{"formula": "MnCu5 intermetallic", "sg": "C2/m", "xc": "r²SCAN", "number of electrons in occupied 3d states per Mn atom": 5.6, "barycentre of the filled part of the Mn 3d band referenced to the Fermi energy [eV]": -3.21, "number of electrons in occupied 3d states per Cu atom": 9.8, "barycentre of the filled part of the Cu 3d band referenced to the Fermi energy [eV]": -3.16}
{"formula": "KNiAsF6", "sg": "P3", "xc": "r2SCAN+U", "number of electrons in occupied 4p states per As atom": 1.3, "occupied As 4p band centre relative to the VBM [eV]": -5.14, "number of electrons in occupied 2p states per F atom": 5.6, "occupied F 2p band centre relative to the VBM [eV]": -3.56}